Simulation summary

r2SCAN+rVV10 gives tricarbonyl(1,3-cyclohexadiene)ruthenium adsorbed on a full inhibitor layer of trimethoxy(propyl)silane (bound by Si(nPr)(OMe)3 + H* → SiC5H13O2* + CH4O; 2.8 per nm²) on amorphous SiO2 surface with an OH density of 4.1 nm⁻² (lateral cell area: 1.45 nm²) (remark: one patch of a glass that a learned potential made; the slab has a lower form) a d(H_mol···O_inh), shortest of 2.51 Å, a precursor Ru height relative to the top of the undisturbed layer (highest heavy atom) of 2.1 Å and a Bader net charge of the adsorbate of -0.01 e.